CaLaAl2Si2 (P-3m1) by HISS+SOC -> electronic DOS in a window of about ±0.4 eV centered on the Fermi energy 0.324 states/eV per atom
LaPt3Sn (P4mm), La_{i}⁰ defect, cell size N_atoms = 30 by mBEEF -> electronic DOS in a window of about ±0.4 eV centered on the Fermi energy 0.463 states/eV per atom
HfCo4Ga3 (P4/mmm) by TM -> electronic DOS in a window of about ±0.4 eV centered on the Fermi energy 0.640 states/eV per atom
Ti6CSb2 (P-62m), B substituting for C, 1 in 6 by SOGGA -> electronic DOS in a window of about ±0.4 eV centered on the Fermi energy 0.909 states/eV per atom
Sc8TiC6 (P1), middle pair by HSE06 -> electronic DOS in a window of about ±0.4 eV centered on the Fermi energy 0.518 states/eV per atom
Mn5Si3-type Zr5Si3 (P63/mcm), Mo substituting for Zr (8-fold site), 1 in 20 by GGA-PBEsol -> electronic DOS in a window of about ±0.4 eV centered on the Fermi energy 0.541 states/eV per atom
Zr5NbC6 (C2/m) by MS0 -> electronic DOS in a window of about ±0.4 eV centered on the Fermi energy 0.196 states/eV per atom
YRu2Ga2B (P4/mmm), Cu_{Ru} defect, site fraction 1/8 by r²SCAN -> electronic DOS in a window of about ±0.4 eV centered on the Fermi energy 0.382 states/eV per atom
Hf3V2Ge3 (P63/mcm) by BLYP -> electronic DOS in a window of about ±0.4 eV centered on the Fermi energy 0.639 states/eV per atom
1T-tantalum disulfide by r2SCAN+rVV10 -> electronic DOS in a window of about ±0.4 eV centered on the Fermi energy 0.459 states/eV per atom
AuCu2Zn (I4/mmm), In_{Au} defect, site fraction 1/8 by HSE12s -> electronic DOS in a window of about ±0.4 eV centered on the Fermi energy 0.242 states/eV per atom
La2Pd5Ge2 (P4/mmm), neutral Pd-on-Ge antisite, 36-atom cell by HSE06 -> electronic DOS in a window of about ±0.4 eV centered on the Fermi energy 0.335 states/eV per atom
NbMo3As6 (Cm) by TM -> electronic DOS in a window of about ±0.4 eV centered on the Fermi energy 0.435 states/eV per atom
manganese selenide (MnSe) (R-3m), Va_{Se}⁰ defect (site 1 of 2), cell size N_atoms = 24 by WC (remark: not the ground state) -> electronic DOS in a window of about ±0.4 eV centered on the Fermi energy 0.778 states/eV per atom, spin polarization near the Fermi level -5.39 %, total magnetic moment per cell 46.15 μ_B, highest spin magnetic moment among all atomic sites 4.104 μ_B
Y6Sb5Se (C2/m), Si_{Sb} defect (site 2 of 3), site fraction 1/15 by SOGGA11 -> electronic DOS in a window of about ±0.4 eV centered on the Fermi energy 0.184 states/eV per atom
NbWMo2 (P4/mmm), Mo_{Nb}⁰ defect, cell size N_atoms = 32 by r²SCAN -> electronic DOS in a window of about ±0.4 eV centered on the Fermi energy 0.462 states/eV per atom
HfTaNb6 (Amm2) by HISS -> electronic DOS in a window of about ±0.4 eV centered on the Fermi energy 0.971 states/eV per atom
Cs2MoBr6 (Fm-3m), neutral Cs vacancy, 36-atom cell by GGA-PBEsol -> electronic DOS in a window of about ±0.4 eV centered on the Fermi energy 0.436 states/eV per atom, spin polarization near the Fermi level 97.84 %, total magnetic moment per cell 7 μ_B, highest spin magnetic moment among all atomic sites 1.334 μ_B
Hf3Zr4N7 (C2/m), Va_{Hf}⁰ defect (site 1 of 2), cell size N_atoms = 42 by GGA-PBEsol -> electronic DOS in a window of about ±0.4 eV centered on the Fermi energy 0.290 states/eV per atom
Ca4Y3ScTe8 (R-3m), Sc_{i}⁰ defect, cell size N_atoms = 32 by r²SCAN -> electronic DOS in a window of about ±0.4 eV centered on the Fermi energy 0.492 states/eV per atom
Cd4SnSe5 (C2/m) by GGA-PBEsol -> electronic DOS in a window of about ±0.4 eV centered on the Fermi energy 0.129 states/eV per atom
TiMoSe4 (C2/m) by HSE03 -> electronic DOS in a window of about ±0.4 eV centered on the Fermi energy 0.419 states/eV per atom
Mn2CoAl (P4mm) by GGA-PBEsol (remark: doubtful) -> electronic DOS in a window of about ±0.4 eV centered on the Fermi energy 0.572 states/eV per atom, spin polarization near the Fermi level 52.54 %, highest spin magnetic moment among all atomic sites 2.098 μ_B
Zr3Co8Ni (Cm), neutral Co vacancy (site 3 of 4), 36-atom cell by BEEF-vdW -> electronic DOS in a window of about ±0.4 eV centered on the Fermi energy 1.300 states/eV per atom, spin polarization near the Fermi level -49.32 %, total magnetic moment per cell 21.51 μ_B, highest spin magnetic moment among all atomic sites 1.350 μ_B
TiHf5NbC7 (Cm), N_{C} defect (site 2 of 7), site fraction 1/21 by OFR2 -> electronic DOS in a window of about ±0.4 eV centered on the Fermi energy 0.201 states/eV per atom
BaPd4SnP2 (P4/mmm) by vdW-DF-C09 -> electronic DOS in a window of about ±0.4 eV centered on the Fermi energy 0.567 states/eV per atom
Sr4Mg4GaSn3 (Pm) by LAK -> electronic DOS in a window of about ±0.4 eV centered on the Fermi energy 0.300 states/eV per atom
BeAg2SnSe4 (I-42m), Bi substituting for Sn, 1 in 4 by GGA-PBEsol -> electronic DOS in a window of about ±0.4 eV centered on the Fermi energy 0.269 states/eV per atom
YbRh6P4 (P3), Se_{P} defect (9-fold site), site fraction 1/12 by r2SCAN+SOC -> electronic DOS in a window of about ±0.4 eV centered on the Fermi energy 1.311 states/eV per atom
LaNi2Al3 (P6/mmm), Va_{Ni}⁰ defect, cell size N_atoms = 54 by GGA-PBEsol -> electronic DOS in a window of about ±0.4 eV centered on the Fermi energy 0.635 states/eV per atom
Ta4CoP (I422), Co_{P}⁰ defect, cell size N_atoms = 24 by HSE06 -> electronic DOS in a window of about ±0.4 eV centered on the Fermi energy 0.486 states/eV per atom
ScNi2Sb (Fm-3m) by optB88-vdW -> electronic DOS in a window of about ±0.4 eV centered on the Fermi energy 0.522 states/eV per atom